## Mg4B6O12S [I-43m, cubic]
HSE results
calculated minimum vertical gap between the valence and conduction bands: 7.31 eV